DFT results

According to HISS, Co$_5$Ga$_4$Mg (110) (P4/mmm, No. 123) (thickness t = 8.1 Å) has a mean density of states in a window of roughly ±0.2 eV centred on E$_F$ of 0.197 states/eV per atom and a spin polarization ratio near the Fermi energy of 8.63 %.
At the BEEF-vdW level, S$_6$Sn$_2$V (R-3, No. 148) shows a mean density of states in a window of roughly ±0.2 eV centred on E$_F$ of 0.377 states/eV per atom.
According to AM05, AgCu$_5$ (110) (Amm2, No. 38) (thickness t = 4.4 Å) has a mean density of states in a window of roughly ±0.2 eV centred on E$_F$ of 0.269 states/eV per atom.
According to DFT (PBEsol), the (010) surface of Sr2PtI (P21/m) (8.9 Å film) has a mean density of states in a window of roughly ±0.2 eV centred on E$_F$ of 0.458 states/eV per atom.
At the DFT (PBEsol) level, the (010) surface of BaRh2In5 (Immm) (11.7 Å film) shows a mean density of states in a window of roughly ±0.2 eV centred on E$_F$ of 0.638 states/eV per atom.
At the optB86b-vdW level, a (100) film of B$_2$Ti$_2$W (≈9-Å-thick layer with the outermost Ti substituted by Sc, indices in the ordered crystal's lattice basis) shows a mean density of states in a window of roughly ±0.2 eV centred on E$_F$ of 0.635 states/eV per atom.
According to r2SCAN meta-GGA, Ni$_4$Pd$_5$ (Immm, No. 71) has a mean density of states in a window of roughly ±0.2 eV centred on E$_F$ of 0.917 states/eV per atom, a spin polarization ratio near the Fermi energy of -70.63 % and a largest atomic spin magnetic moment of 1.041 μB.
At the HISS level, GaRh$_5$Y$_6$ (001) (Immm, No. 71) (thickness t = 21.7 Å) shows a mean density of states in a window of roughly ±0.2 eV centred on E$_F$ of 0.476 states/eV per atom.